Computed values

sX-LDA run on PtS2 (space group P63mc), sheet, 4 layers finished: calculated minimum direct band gap = 1.491 eV
PBEsol run on cubic LaScGa2 (space group Fm-3m), neutral hydrogen in an interstitial position, 32-site supercell finished: DOS within ~0.4 eV of EF = 0.546 states/eV per atom
PBEsol run on monoclinic Cd4GeSe6 (space group Cc), substitutional antimony impurity at the selenium site (site 1 of 6), 1 out of 24 finished: calculated occupied-unoccupied gap = 0.000 eV
r2SCAN run on tetragonal InGaAsSb (space group P4mm), substitutional selenium impurity at the arsenic site, 1 out of 8 finished: lattice constant a = 3.886 Å, lattice constant c = 6.943 Å, average distance from the dopant site to its 5 nearest neighbors = 2.853 Å, change in cell volume per atom = 0.643 %
WC run on tetragonal LaAgSb2 (space group P4/nmm), (100) facet, thickness t = 6.6 Å finished: electron work function = 4.19 eV
PBEsol run on trigonal PdAg5Sn2 (space group P3m1), neutral tin monovacancy (next to 3 Ag, 3 Pd and 6 Sn), 32-site supercell finished: average nearest-neighbor outward relaxation at the defect site = -0.060 Å, greatest distance moved by any host atom = 0.149 Å
HSE06 run on monoclinic ordered RhAs0.5Sb0.5 (space group P2_1/c), (001) facet, thickness t = 8.7 Å (remark: doubtful: it includes the strain energy of another functional's geometry) finished: γ_surf = 1.58 J/m^2
r2SCAN run on monoclinic La3Co7Ga2 (space group C2/m), substitutional silicon impurity at the gallium site, 1 out of 6 finished: DOS within ~0.4 eV of EF = 0.817 states/eV per atom, spin polarization P close to the Fermi level = -46.19 %, total spin magnetic moment of the cell = 20.03 Bohr magnetons, largest atomic spin magnetic moment = 1.671 Bohr magnetons
HSE06+D3(BJ) run on WSSe (space group Pmma), sheet, 4 layers finished: ionization energy = 5.34 eV
HSE06 run on Mo5WIr4Ni2 (space group Cm) (remark: doubtful: it includes the strain energy of another functional's geometry) finished: formation energy from the elements = 0.01 eV atom⁻¹
r2SCAN+rVV10 run on Ca5MnP4 (space group Cm), (010) surface, 4.0 Å film (remark: not the ground state; doubtful: it includes the strain energy of another functional's geometry) finished: γ_surf = 0.82 J/m^2
WC run on trigonal Pd2In3 (space group P-3m1), (11-20) facet, thickness t = 9.1 Å (remark: doubtful: it includes the strain energy of another functional's geometry) finished: γ_surf = 0.99 J/m^2